Compound & Space group & Case & Method & Remark & Result \\
\hline
the gas-phase reaction Ti(C5Me5)(OMe)3 + SiH4 → Ti(C5Me5)H(OMe)2 + SiH3(OMe) & - & - & PBE0-D3(BJ) & not checked against measurements & ΔS of reaction at T = 298 K and p = 1 bar 27 J/(mol K) \\
gaseous B2(OH)4 & - & name: tetrahydroxydiboron & binary-encounter-Bethe (BEB) theory on Hartree-Fock orbitals with an ωB97M-V threshold & this method missed its lab check & peak electron-impact total ionization cross section (TICS) 9.78 Å² \\
Ti$_{5}$Si$_{3}$ & #193 & osmium interstitial ($\mathrm{Os_{i}}$) & r²SCAN & - & μ(Os) 0 μ_B; relaxation volume 17.0 Å³; d$_{min}$(Os-Ti) 2.26 angstrom; d$_{min}$(Os-Si) 2.91 angstrom \\
V_Si defect near SiO$_{2}$-covered Si(001) (model 3) & - & 7.6 Å into the Si from interface 1, at a site bonded to 4 Si & HSE & one site in one model; this method missed its lab check & vertical charge transition level above the Si VBM (charge +1 → 0) 0.33 eV; reorganisation energy released in charge state 0 after vertical charge transition from +1 0.19 eV; mass-weighted displacement ΔQ between charge states +1 and 0 8.2 amu^½ Å \\
diamond cubic Si & Fd-3m & Zn on Si's site next to interstitial Ni, charge 0, spin 1, about C3v symmetry & r²SCAN on HSE06 geometries & the ground state is unsure & total spin-up minus spin-down population of the Ni atoms 0.65 electrons; total spin-up minus spin-down population of the Si atoms 1.18 electrons; total spin-up minus spin-down population of the Zn atoms 0.17 electrons \\
H$_{2}$ dissociation (H$_{2}$* → 2 H*) on Ir(111) with 7.8 preadsorbed NH per nm² & - & 1.03 nm² cell & RPBE//rev-vdW-DF2 & the layer has a lower arrangement that the search missed; the barrier may be too high, as the path starts above the reactants' lowest state; counts from the reactant's rearranged layer; the top may be too high, as its layer is in a higher form than the reactant's; the saddle is mainly another motion than the bond's breaking & apparent activation barrier, referenced to the gas-phase reactant 0.60 eV \\
the aqueous oxidation of the Si-H bond of SiH(CH3)2-H (a cluster model of hydrogen-rich SiC or SiCO) by HO2⁻ & - & 3 further explicit waters, etchant at 1 mol/L, one-step oxidation & B3LYP-D4/C-PCM & this method missed its lab check & Gibbs free energy at 25 °C of the upper point relative to the lower point (points taken from the ωB97M-V barrier) 92.6 kJ/mol \\
La/V co-substituted ZrO$_{2}$ (monoclinic, P21/c) with cation fractions of 3.12% and 3.12%, respectively & - & stress-free, one quasi-random Zr30LaVO64 cell & GGA-PBEsol & not checked against measurements & average high-frequency dielectric constant ε$_{∞}$ 5.43 \\
C on O's site near the interface of amorphous HfO2 on amorphous In3GaZn2O8 & - & 0.5 Å into the amorphous In3GaZn2O8 from interface 1 & HISS & one site in one model; a metastable level in HSE06; includes a wider rearrangement of the stack; the same calculation in HSE06 missed its lab check & defect level (+3/+2) above E$_{V}$ of a-In$_{3}$GaZn$_{2}$O$_{8}$ 2.15 eV \\
WC & P-6m2 & Pt on W's site & optB86b-vdW on r²SCAN geometries & not checked against measurements & solution energy of Pt relative to bulk Pt and bulk W 3.32 eV \\
sapphire (Al$_{2}$O$_{3}$) & - & zinc-carbon pair (ZnAl–CO), charge -1, spin 1, about C1 symmetry, nucleus: Al with 5 O at 1.86 to 1.97 Å and 1 C at 2.07 Å, 2.07 Å from the atom with the most spin & DD-PBE0 on HSE06 geometries & - & ²⁷Al nuclear quadrupole coupling constant (NQCC) -3.58 MHz; spin-up minus spin-down electron count in the atom's Voronoi cell 0.060 electrons \\
aqueous Si-Ge scission with F⁻ as the etching species (SiH$_{2}$F-GeH$_{3}$ cluster for SiGe) & - & 3 further explicit waters, etchant at 1 mol/L, associative path & PBE0-D3(BJ)/SMD//B3LYP-D4 & this method missed its lab check; no saddle was found, so a constrained structure stands in for it & ΔG(TS3, Si–O formation) vs. separated reactants at 25 °C 41.3 kJ/mol \\
SiO$_{2}$(101) (α-cristobalite, 4.9 single silanols/nm²) & - & band of the O-C stretch of CH2 bonded to C and O (the highest in wavenumber of 3 such; one mode per cell) at the reacting site after the step O-H* + Hf(OEt)4 → O-Hf(OEt)3* + EtOH, 1.6 nm² cell & rev-vdW-DF2 & such values missed their lab check in r2SCAN+rVV10; the product may have lower forms & band position (harmonic approximation) 1159 1/cm \\
OH/H-terminated GaAs(110) (one OH on each surface Ga, one H on each surface As) & - & band of the antisymmetric deformation of CH3 bonded to Si (6 modes per cell) at the reacting site after the step O-H* + SiMe3(NMe2) → O-SiMe3* + HNMe2, 1.4 nm² cell & r²SCAN+rVV10 & not checked against measurements; the product may have lower forms & infrared band strength per cell for out-of-plane polarisation 7.6 km/mol \\
interstitial O near the interfaces of Hf$_{0.5}$Zr$_{0.5}$O$_{2}$ over SiO$_{2}$ on Si(001) & - & 1.5 Å into the amorphous SiO2 from interface 3, the second interface of SiO2 with Hf0.5Zr0.5O2, bonded to 1 O + 1 Si at charge 0, bonded to 2 Si at charge -2 & TASK & one site in one model; shallow levels aren't counted & charge state of lowest formation energy over the whole Si band gap -2 e \\
Hf(NH)Br$_{4}$* + H* -> Hf(NH)Br$_{3}$* + HBr* on Hf/N-terminated HfN (100) & - & - & harmonic transition-state theory on r²SCAN+rVV10//rev-vdW-DF2 & the same calculation in rev-vdW-DF2 missed its lab check on barriers; a much lower path may exist; the path's real top is probably higher; only an estimate, as no saddle converged; a reactant or product has no intact minimum & log10 of the forward reaction rate per site in s⁻¹ at unit coverages and 200 °C -15.2; log10 of the forward reaction rate per site in s⁻¹ at unit coverages and 300 °C -10.2; log10 of the forward reaction rate per site in s⁻¹ at unit coverages and 400 °C -6.7 \\